DFT results

Compound & System & Functional & Remark & Mean ICOHP of the intact back bonds to Si before the modification (surface Si bonded to 1 H of the added atoms) [eV] & Mean ICOHP of the intact back bonds to Si after the modification (surface Si bonded to 1 H of the added atoms) [eV] \\
\hline
H-saturated Si(111) (one H bonded to each top Si atom) after 1.7 H per nm² has been adsorbed & 1.15 nm² cell & r2SCAN+rVV10 & a rebuilt layer, which a real surface needn't reach; from a provisional projection & -5.54 & -5.55 \\